DFT results

Calculations on the reaction Ga-O + HCl → Ga-Cl + H-O of one molecule with one Ga-O bond in Ga2O3 (amorphous) (at one Ga–O bond of 1.84 Å, chosen for a low-energy transition state, attacked Ga 4-coordinate in O, leaving O 3-coordinate in Ga at 94° and 118° to the bond, reactant structure without the molecule) with r2SCAN+rVV10 (remark: a learned potential made the glass) yield a net atomic charge on the attacked Ga (Bader) of 1.92 e and a QTAIM charge of the leaving O atom of -1.25 e.